Task: estimate the HSE06 result for K₂TlInBr₆ (R3, rhombohedral).
Answer: calculated E_gap 2.98 eV

Task: estimate the r2SCAN+rVV10 result for C₁₈H₁₆BNO₄ (Cc, monoclinic).
Answer: average QTAIM charge of C 0.15 e, average QTAIM charge of H 0.10 e, average QTAIM charge of B 2.41 e, average QTAIM charge of O -1.37 e and average QTAIM charge of N -1.37 e

Q: What does r2SCAN+U+rVV10 shifted to the HSE06 gap give for Hg3VO2F6 (C2/m)?
A: The refractive index (589 nm, 5° from c) is 1.72, the refractive index at 589 nm for light polarized along b is 1.90 and the index of refraction at 589 nm approximately perpendicular to the bc-plane is 1.96.

Q: What does HSE06 give for Y2NiPtO6 (P21/c)?
A: The max abs(m) in Ni atomic spheres is 1.69 μB.

Task: estimate the r²SCAN result for CaLaPt (P4/mmm, tetragonal).
Answer: volume per atom 33.3 Å³ per atom

Q: What does r²SCAN give for ordered Sr₂.₅Ca₀.₅Ag (Immm, orthorhombic)?
A: The elastic constant C44 is 10.3 GPa, the elastic constant C55 is 13.9 GPa and the elastic constant C66 is 7.0 GPa.

Q: What does r²SCAN give for the 193Ir Mössbauer spectrum of Sc₆IrZn₅ (Cmmm, orthorhombic)?
A: The Ir isomer shift relative to Ir metal is 1.86 mm/s.

Task: estimate the r²SCAN result for CaZn6Al (P4/mmm).
Answer: shear modulus 22.6 GPa, Young's modulus 60.8 GPa, Poisson ratio 0.34, density ρ 5.26 g cm⁻³, B 64.5 GPa and elastic anisotropy (universal index) 0.17